Calculations on the reaction O-SiHMe(OEt)* + O3 → O-SiH(OEt)(OOOMe)* (oxidant's insertion; following O-H* + SiHMe(OEt)2 → O-SiHMe(OEt)* + EtOH; the grafted Si is bonded to one O of the surface) on hydroxylated α-cristobalite SiO₂(101) with 4.9 single silanols per nm² (1.63 nm² surface cell) with rev-vdW-DF2//r2SCAN+rVV10 (remark: not checked against measurements; a lower path may exist; one determinant describes ozone poorly) yield an activation barrier from the adsorbed state of 0.81 eV, a TS energy vs. separated reactants of 0.59 eV, a barrier for the reverse reaction of 3.21 eV and an energetic span δE, max(E_j − E_i) with state j after state i of 0.81 eV.